BaSrRu2O6 (P4/mmm) (+2% uniaxial strain along [110], other dimensions held) was studied in PBE, where its N(E) within ~0.2 eV of EF equals 0.466 states/eV per atom, its spin polarisation near the Fermi level equals -4.74 %, its largest atomic spin magnetic moment equals 1.034 μB, its E(ε) − E(0) equals 4.061 meV per atom and its σ (uniaxial, tension positive) equals 5.079 GPa.